DFT results

We ran r2SCAN-D4//ωB97X-D3(BJ) on SrF⁻ formation by electron attachment to gas-phase SrF2 with loss of a neutral fluorine atom (remark: not checked against measurements) and found that its thermochemical threshold energy at 0 K is 5.11 eV. When 1T-ZrS2 monolayer, free-standing, with adjacent upper-face and lower-face S vacancies at minimum separation and one Fe atom is calculated with HSE06+rVV10 on r2SCAN+rVV10 geometries (remark: not checked against measurements; the empty opening is metastable; assumes that the spin changes freely), the barrier to pass through the sheet from where it lands is 1.54 eV. We ran PBEsol on r2SCAN+rVV10 geometries on BaTiO3 in its perovskite form ((001) film at -1% biaxial strain, space group Cm, pseudocubic axes a ≤ b) (remark: this method missed its lab check; functionals give different space groups) and found that its optical permittivity along a is 6.17, its optical permittivity along b is 6.17 and its optical permittivity along c is 5.65. We ran DFT-HSE06 on a substitutional O impurity at the P site adjacent to an In monovacancy (O(P)–V(In)) in InP (in its lowest form at each charge) and found that its relaxation volume (charge -2, Fermi level at the valence band top) is -32.4 Å³, its relaxation volume (charge -2, Fermi level at the conduction band bottom) is -60.8 Å³, its slope of the formation energy with tensile biaxial strain in the (001) plane (charge -2, Fermi level at the valence band top) is 130 meV/%, its slope of the formation energy with tensile strain under uniaxial stress along [110] (charge -2, Fermi level at the valence band top, minimum over orientations) is 40 meV/% and its slope of the formation energy with tensile strain under uniaxial stress along [110] (charge -2, Fermi level at the valence band top, maximum over orientations) is 89 meV/%. When interstitial oxygen in low-density amorphous InGaZnO4 (5.24 g/cm³) (at a site where it rests at charge 0 as a peroxide ion, with O bonded to In at 2.18 Å, In at 2.21 Å, and O bonded to Ga at 1.96 Å, In at 2.22 Å) is calculated with DFT-r2SCAN (remark: a learned potential made the glass; not checked against measurements, and a related check on crystals missed; a single hole may be bound too weakly; one site in one model; a lower form of another sort isn't counted), the effective correlation energy U is -0.21 eV. We ran DFT-r2SCAN on the Σ59 (7-13)[11-2] symmetric tilt grain boundary in rock-salt MgO and found that its shortest Mg-Mg distance is 2.69 Å, its shortest Mg-O distance is 1.80 Å and its shortest O-O distance is 2.75 Å. When WSe2 (4 layers, AbA CaC AbA BcB polytype) (sites lettered from the bottom, anions in capitals) is calculated with rev-vdW-DF2 (remark: not checked against measurements), the mean electrostatic potential at layer 2's atoms minus layer 1's (from the bottom) is 60.9 mV, the mean electrostatic potential at layer 3's atoms minus layer 2's (from the bottom) is -52.2 mV and the mean electrostatic potential at layer 4's atoms minus layer 3's (from the bottom) is -62.2 mV. We ran r2SCAN+rVV10 on polar orthorhombic (Pca21) ZrO2 with Al on 6.25% of the cation sites, Gd on 6.25% of the cation sites and compensating vacancies on 3.12% of the O sites (stress-free, one quasi-random Zr28Al2Gd2O62 cell) (remark: a more distorted form of the stress-free polar phase is lower) and found that its mean Born effective charge of Al is 3.29 e, its mean Born effective charge of Zr is 5.29 e, its mean Born effective charge of Gd is 4.05 e and its mean Born effective charge of O is -2.63 e. We ran rev-vdW-DF2//r2SCAN+rVV10 on the reaction [C2H6N]* + MoCp2H2 → H* + [C2H6N]MoH(C5H5)2 (MoCp2H2 = bis(cyclopentadienyl)dihydridomolybdenum) at a full inhibitor layer of bis(dimethylamino)dimethylsilane (bound by SiMe2(NMe2)2 → SiC4H12N* + C2H6N*; 1.1 per nm²) on TiN(100) (clean surface) (1.78 nm² cell) (remark: not checked against measurements; from a constrained structure, not a true saddle; the true top may be higher) and found that its transition-state energy (relative to the separated reactants) is 2.34 eV. When gaseous GeCl(OEt) (name: chloro(ethoxo)germanium) is calculated with binary-encounter-Bethe (BEB) theory on Hartree-Fock orbitals with an ωB97M-V threshold (remark: not checked against measurements), the electron-impact ionization rate coefficient (Maxwellian electrons, kT = 2 eV) is 2.4e-16 m³/s, the electron-impact ionization rate coefficient (Maxwellian electrons, kT = 3 eV) is 2.2e-15 m³/s, the electron-impact ionization rate coefficient (Maxwellian electrons, kT = 5 eV) is 1.6e-14 m³/s and the electron-impact ionization rate coefficient (Maxwellian electrons, kT = 10 eV) is 8.6e-14 m³/s. We ran DD-PBE0 on an O vacancy holding two H in amorphous Ga-Zn oxide (Ga:Zn = 1:2) (mean over sites) (remark: a learned potential made the glass; not checked against measurements) and found that its transition level below conduction band (+2/0) is 0.56 eV and its transition level below conduction band (+2/0, after any downhill hop at each charge) is 0.60 eV. We ran DFT-r2SCAN on the F dopant at the O site of amorphous In-Ga-O with cation ratio In:Ga = 1:1 (at an O site originally bonded to Ga at 1.83 Å, In at 2.11 Å, In at 2.16 Å) (remark: a learned potential made the glass; not checked against measurements; one site in one model; includes a lasting rearrangement of the glass) and found that its transition level below conduction band (+1/-1) is -0.69 eV. When a Ga atom (neighbours O at 1.83, 1.83, 1.87 and 1.87 Å; nearest metal Ga at 2.94 Å; 2.49 Å from the defect) at an O vacancy holding two H (charge +1; as two H on metals; the missing O was bonded to 2 Ga and 2 Zn; nearest metals Ga at 2.2 Å, Zn at 2.4 Å, Ga at 2.4 Å, Zn at 2.6 Å and Ga at 3.6 Å) in amorphous Ga-Zn mixed oxide with a molar Ga-to-Zn ratio of 2:1 is calculated with LAK on r2SCAN geometries (remark: a learned potential made the glass; this form is never the stable one in HSE06), the net s spin on the atom (in its PAW sphere) is -0.002 electrons, the net p spin on the atom (in its PAW sphere) is -0.004 electrons and the net d spin on the atom (in its PAW sphere) is -0.001 electrons. When gaseous RuEt(CO) (name: carbonyl(ethyl)ruthenium) is calculated with ωB97M-V without VV10//ωB97X-D3(BJ) (remark: not checked against measurements), the mean static electronic polarizability is 11.9 Å³. When Al-substituted polar orthorhombic ZrO2 with Al on 6.25% of cation sites and 1.56% of the O sites vacant to compensate it (stress-free, one quasi-random Zr30Al2O63 cell, single domain, axis 1 the long one and 3 along the polarization as counted from fluorite) is calculated with DFT-PBEsol (remark: not checked against measurements; functionals disagree widely), the piezoelectric constant d33 is -2.8 pm/V and the piezoelectric constant d33,f of a clamped film (along c) is -5.15 pm/V. When an interstitial Pb atom in fluorinated silicate glass (SiOF) containing 7% F (charge +1, mean over cells) is calculated with DFT-r2SCAN (remark: not checked against measurements; the glass is a bond-switching model), the barrier to migrate 10 Å from its lowest site is 1.21 eV.